First-principles data

Calculations on LuSbI6 [C2] (+1% biaxial strain in the (001) plane) with rVV10 yield a strain energy E_s of 0.825 meV/atom and a mean in-plane stress σ_∥ (positive = tensile) of 0.311 GPa.
With HSE06, we obtain for SrZrAg2Zn2 [P-3m1] a density of states within about 0.2 eV of the Fermi energy of 0.583 states/eV per atom.
With mBEEF, we obtain for ordered Ga0.5Al0.5BN2 [R3m] (-1% biaxial strain in the (0001) plane) a strain energy E_s of 3.987 meV/atom and a mean in-plane stress σ_∥ (positive = tensile) of -6.529 GPa.
With LDA, we obtain for B4CO4 [I-4] an effective mass of electrons of 0.54 m_e.